Calculated properties

With r2SCAN meta-GGA, we obtain for AgBi4F13 (space group I-4) an average Bader volume per Ag atom of 19.9 Å³, an average Bader volume per Bi atom of 16.1 Å³ and an average Bader volume per F atom of 12.7 Å³. Calculations on ScZr3Sn (space group P-1) with r2SCAN meta-GGA yield a mean Bader effective charge QB of Sc of 1.11 e, a mean Bader effective charge QB of Zr of 0.19 e and a mean Bader effective charge QB of Sn of -1.68 e. Calculations on ZnInAsTe (space group R3m) with r2SCAN+rVV10 yield an elastic constant C11 of 97.8 GPa, an elastic constant C12 of 38.3 GPa, an elastic constant C13 of 31.4 GPa, an elastic constant C33 of 103 GPa, an elastic constant C44 of 21.7 GPa and an elastic constant C14 of -8.2 GPa. With r2SCAN meta-GGA, we obtain for In12Ga3Sn (space group Pmmm) a computed E_gap with SO coupling of 0.00 eV. With r2SCAN meta-GGA, we obtain for AgPdRhO4 (space group Imma) an elastic constant C44 of 47.7 GPa, an elastic constant C55 of 44.5 GPa and an elastic constant C66 of 23.5 GPa. With r2SCAN meta-GGA, we obtain for Mn3Rh3Pt2 (space group Cmmm) a density of states at the Fermi energy including spin-orbit interaction of 0.72 per eV per atom and an E_coh (SOC) of 4.91 eV atom⁻¹. With r2SCAN meta-GGA, we obtain for La3Si2O8F (space group C2/c) an elastic constant C11 of 133 GPa, an elastic constant C12 of 78.4 GPa, an elastic constant C13 of 87.8 GPa, an elastic constant C22 of 210 GPa, an elastic constant C23 of 96.8 GPa and an elastic constant C33 of 194 GPa. With r2SCAN meta-GGA, we obtain for C15 LaRu2 a σ_abs/V for a small spherical nanoparticle in water at λ = 400–700 nm of 12 μm²/μm³ and a σ_abs/V for a small spherical nanoparticle in water at λ = 700–1350 nm of 2.8 μm²/μm³. Calculations on SrMn2O4 (space group Pmmn) with r2SCAN+U yield a mean Bader effective charge QB of Sr of 1.64 e, a mean Bader effective charge QB of Mn of 1.77 e and a mean Bader effective charge QB of O of -1.29 e. Calculations on Ag6Br5F (space group P3m1) with r2SCAN+rVV10 yield an E_f of -0.46 eV atom⁻¹. Calculations on LaNi4Zn (space group Cmmm) with r2SCAN meta-GGA yield a N(EF) of 0.64 per eV per atom. Calculations on MgHfPd (space group P4/nmm) with r2SCAN meta-GGA yield an average Bader volume per Mg atom of 7.3 Å³, an average Bader volume per Hf atom of 17.0 Å³ and an average Bader volume per Pd atom of 30.5 Å³. With r2SCAN+rVV10, we obtain for KTl2TcI8 (space group P2/m) an E_f of -0.57 eV atom⁻¹. Calculations on La6Ru2Rh (space group C2/m) with r2SCAN meta-GGA yield an E_f of -0.39 eV atom⁻¹. Calculations on CsErP2O7 (space group P21/c) with HSE06 hybrid DFT (remark: 4f levels left out) yield a computed Eg^dir of 6.99 eV. With r2SCAN meta-GGA, we obtain for Co4Ni4Ir (space group I4/mmm) an absolute local spin moment on Co including SOC of 2.03 Bohr magnetons, an absolute local spin moment on Ni including SOC of 0.78 Bohr magnetons, an absolute local spin moment on Ir including SOC of 0.77 Bohr magnetons and a net spin moment μS from a spin-orbit calculation of 11.31 μB per formula unit.